## Ti4TaRu (space group C2/m), (010) surface, 6.7 Å film
r²SCAN+D3(BJ)+SOC results
electronic DOS in a window of about ±0.2 eV centered on the Fermi energy: 1.313 states/eV per atom

## Cr1 Ta4(100) slab (space group I4/m, #87), 3.6 Å thick film
rev-vdW-DF2+SOC results
electronic DOS in a window of about ±0.2 eV centered on the Fermi energy: 1.060 states/eV per atom
largest on-site spin moment: 3.370 μ_B
largest orbital moment magnitude on any atom: 0.090 μ_B

## Mg4 Pt1 Si2(11-20) slab (space group R-3m, #166), 6.6 Å thick film
HISS results
electronic DOS in a window of about ±0.2 eV centered on the Fermi energy: 0.308 states/eV per atom

## Mg1 Nb1 Zn2(110) slab (space group P4/mmm, #123), 8.3 Å thick film
r²SCAN+rVV10 results
remark: doubtful
electronic DOS in a window of about ±0.2 eV centered on the Fermi energy: 0.506 states/eV per atom

## Mo1 Pd12(001) slab (space group Im-3, #204), 11.0 Å thick film
WC results
electronic DOS in a window of about ±0.2 eV centered on the Fermi energy: 1.090 states/eV per atom

## Hf1 N4 Nb1 Zr2 (space group R3m, #160)
HSE03 results
electronic DOS in a window of about ±0.2 eV centered on the Fermi energy: 0.293 states/eV per atom

## Au1 Ti1, (100) surface slab, approx. thickness 14 Å, Pt instead of the outermost Au
vdW-DF results
electronic DOS in a window of about ±0.2 eV centered on the Fermi energy: 1.330 states/eV per atom
spin polarisation near the Fermi level: 1.44 %
largest on-site spin moment: 0.616 μ_B

## Hf2 In1 Rh2 (space group P4/mbm, #127)
BLYP results
remark: doubtful
electronic DOS in a window of about ±0.2 eV centered on the Fermi energy: 0.609 states/eV per atom

## Zr3PtNi2Zn3 (space group P-62m)
HISS results
electronic DOS in a window of about ±0.2 eV centered on the Fermi energy: 0.506 states/eV per atom

## In1 La1 O1(100) slab (space group P4/nmm, #129), 10.1 Å thick film
GAM results
electronic DOS in a window of about ±0.2 eV centered on the Fermi energy: 0.292 states/eV per atom

## B2 W1(11-20) slab (space group R-3m, #166), 11.7 Å thick film
DFT-PBEsol results
electronic DOS in a window of about ±0.2 eV centered on the Fermi energy: 0.214 states/eV per atom

## Ge1 Pd1 Y2(010) slab (space group Amm2, #38), 11.6 Å thick film
HSE12 results
electronic DOS in a window of about ±0.2 eV centered on the Fermi energy: 0.362 states/eV per atom

## kotulskite (PdTe) (space group P63/mmc, #194), (11-20)-oriented surface, 10.4 Å thick film
vdW-DF3-opt1 results
electronic DOS in a window of about ±0.2 eV centered on the Fermi energy: 0.615 states/eV per atom

## In4 Rh1(001) slab (space group P4/mmm, #123), 17.9 Å thick film
DFT (LDA) results
electronic DOS in a window of about ±0.2 eV centered on the Fermi energy: 0.507 states/eV per atom

## Ca1 Ge2 Zn3(100) slab (space group C2/m, #12), 21.5 Å thick film
DFT (LDA) results
electronic DOS in a window of about ±0.2 eV centered on the Fermi energy: 0.277 states/eV per atom

## Mg1 Ru5 Y6(001) slab (space group Immm, #71), 7.2 Å thick film
DFT-HSE06 results
electronic DOS in a window of about ±0.2 eV centered on the Fermi energy: 0.563 states/eV per atom